DFT (PBEsol) gives the (112̄0) facet of trigonal AuCuSn₂ (space group P3̄m1, trigonal) (4.3 Å thick film) an electronic DOS in a window of about ±0.2 eV centered on the Fermi energy of 0.602 states/eV per atom.
PET-OMat-S (machine-learned potential) predicts that the (100) surface of Ni2Cu5 (space group C2/m) (12.4 Å film) has an E_surf of 1.9 J/m^2.
r²SCAN+D4 predicts that monoclinic In₃AlO₆ (space group Cm, monoclinic) has a formation energy from the elements of -2.1 eV/atom.
DFT (PBEsol) predicts that the (0001) facet of hexagonal ScCd₃ (space group P6₃/mmc, hexagonal) (4.8 Å thick film) has an electronic DOS in a window of about ±0.2 eV centered on the Fermi energy of 1.205 states/eV per atom.
PET-OMat-S (machine-learned potential) gives Pt8GeSi3 (space group Pm) a θ_D from the mean sound velocity of 214.2 K.
r2SCAN meta-GGA gives the (010) facet of orthorhombic Ti₃MoN₂ (space group Imm2, orthorhombic) (6.2 Å thick film) an E_surf of 2.0 J/m^2.
DFT-LDA predicts that orthorhombic Cu₂MnSiS₄ (space group Pmn2₁, orthorhombic) has an average electron effective mass of 1.48 m_e.
PBE+rVV10L gives a (001) film of TiSi₂ (approximately 7 Å thick, with Ta on the outermost Si sites) a workfunction of 4.7 eV.
DFT (PBE) predicts that a sheet of TaWSe₄ has an electronic DOS in a window of about ±0.4 eV centered on the Fermi energy of 0.480 states/eV per atom.
MS2 gives the (11-20) surface of CSi3 (space group R3m) (9.9 Å film) (remark: doubtful: it includes the strain energy of another functional's geometry) an E_surf of 0.9 J/m^2.
DFT (PBE) predicts that the (010) facet of monoclinic Tl₃AsSe₂S (space group Cm, monoclinic) (14.4 Å thick film) has a calculated smallest direct gap of 1.102 eV.
SevenNet-l3i5 (machine-learned potential) gives orthorhombic TiCuAl₄ (space group Amm2, orthorhombic) a lowest zone-centre optic mode frequency (negative when imaginary) of 78.00 cm^-1.
DFT (PBE) predicts that orthorhombic Cd₃SSe₂ (space group Imm2, orthorhombic) has an atomic volume of 29 Å3/atom.
DFT (PBEsol) gives monoclinic In₄AlGaP₃As₃ (space group Cm, monoclinic) an atomic volume of 25 Å3/atom.
SevenNet-0 (machine-learned potential) predicts that a sheet of Hf₂ZrTiS₈ has a formation energy from the elements of -1.5 eV/atom.
As measured, BaLi2GeSe4 (I-42m) has a density of 4.431 g/cm³ (tetragonal, calculated from X-ray cell) and a = 6.979, c = 8.303 Å (tetragonal). DFT (PBEsol) gives tetragonal BaLi₂GeSe₄ (space group I4̄2m, tetragonal) a density of 4.498 g/cm³, an average nearest-neighbor distance of 2.541 Å, a cell length a of 6.957 Å, a length of lattice vector c of 8.234 Å and a mean separation ⟨d⟩ between lithium and its 5 closest neighbors of 2.896 Å.